Calculated properties

- Ge3Si (space group P-4m2): GFN1-xTB (tight binding) (remark: without LO-TO splitting) highest zone-center phonon 322 cm⁻¹
- TiSi2C3 (space group P3m1): DFT (LDA) hole mass (harmonic mean over directions) 0.451 m_e
- HgZnSnSe2S2 (space group C2): DFT-PBEsol volume 25.2 Å³ per atom
- V3Ti3Al2C4 (space group P3m1): MACE-MPA-0 (machine-learned potential) volume 11.8 Å³ per atom